DFT results

cubic Ag<sub>2</sub>Cu<sub>3</sub>Se<sub>4</sub> in P-43m, (001) biaxial strain, ε = -0.8%
functional: DFT-LDA
volume: 21.0 Å³/atom